First-principles data

Formula; Space group; Theory; Calculated smallest valence-to-conduction band gap at the same k-point [eV]; Directionally averaged hole effective mass (harmonic mean) [m_0]
NaO2Br; C2/c, No. 15; HSE; 3.191; 3.776